First-principles data

With r2SCAN on HSE06 geometries, we obtain for Zr on Al's site next to interstitial N in wurtzite AlN [P63mc] (charge -1, spin 1/2, about C1 symmetry, nucleus: N with 3 Al at 1.76 to 2.00 Å and 1 Zr at 2.05 Å, part of the defect, 2.06 Å from the atom with the most spin) (remark: this charge is never the stable one) a ¹⁴N NQCC of 2.00 MHz and a net unpaired spin inside the atomic Voronoi polyhedron of 0.393 electrons. With r2SCAN on HSE06 geometries, we obtain for Si(B)–Be(B) in h-BN [P6_3/mmc] (at the measured lattice, charge -1, spin 1/2, about C1 symmetry, nucleus: N with 2 B at 1.41 to 1.44 Å and 1 Si at 1.70 Å, 1.7 Å from the atom with the most spin) (remark: this charge is never the stable one) a ¹⁴N NQCC of -0.97 MHz and a net unpaired spin inside the atomic Voronoi polyhedron of 0.056 electrons. With r2SCAN on HSE06 geometries, we obtain for Ir on Si's site in beta-Si3N4 [P63/m] (charge -2, spin 1/2, about C1 symmetry, nucleus: N with 3 Si at 1.73 to 1.78 Å, 3.09 Å from the atom with the most spin) (remark: the ground state is unsure) a ¹⁴N NQCC of -2.14 MHz and a net unpaired spin inside the atomic Voronoi polyhedron of 0.060 electrons. With r2SCAN on HSE06 geometries, we obtain for a Mo(i) center in gallium nitride (GaN) (charge +2, spin 1, about Cs symmetry, nucleus: N with 3 Ga at 1.93 to 1.96 Å and 1 Mo at 2.08 Å, 2.08 Å from the atom with the most spin) a ¹⁴N NQCC of -1.42 MHz and a net unpaired spin inside the atomic Voronoi polyhedron of 0.153 electrons.